DFT results

crystal  symmetry  system  functional  remark  result
Ti<sub>3</sub>O<sub>4</sub>  Fmmm, no. 69  -  r²SCAN+rVV10  -  mean density of states in a window of roughly ±0.4 eV centred on E<sub>F</sub> 0.368 states/eV per atom
Ti<sub>4</sub>NbGe<sub>3</sub>(101) surface  I4/mcm, no. 140  d<sub>slab</sub> = 11.3 Å  HSE12s  doubtful: it includes the strain energy of another functional's geometry  γ<sub>surf</sub> 1.9 J m⁻²
Ta4SnC2P  -  (11-20) film, about 8 Å thick (on the ordered crystal's own axes), with Al for the outermost Sn  DFT-PBEsol  -  mean nearest-neighbour distance 2.264 angstrom; vertical distance between the top and bottom atoms 6.869 angstrom; distance from a substituted site to the nearest host atom in the film 2.921 angstrom
ScHf2N3  P-3m1  (11-20) surface, 9.5 Å film  DFT-r2SCAN  -  WF 3.1 eV
Ag<sub>2</sub>RuBr<sub>6</sub>  -  neutral vacant silver site (Va<sub>Ag</sub>) in a sheet, cell size N<sub>atoms</sub> = 36  DFT-r2SCAN  -  conduction band minimum below the vacuum level 6.3 eV
Mg6MnGa2  -  (10-10) film, about 14 Å thick (on the ordered crystal's own axes)  DFT-PBEsol  not the ground state  unit-cell edge length a 3.056 angstrom; length of lattice vector b 8.033 angstrom; mean nearest-neighbour distance 2.848 angstrom; vertical distance between the top and bottom atoms 11.98 angstrom
RuCo<sub>4</sub>Ni  Amm2, no. 38  -  DFT-r2SCAN  -  V/N 11 Å^3/atom
Bi<sub>5</sub>SbSe<sub>3</sub>Te<sub>6</sub>  Cm, no. 8  -  HSE06+D3(BJ)  doubtful: it includes the strain energy of another functional's geometry  ΔE<sub>f</sub> -0.3 eV/atom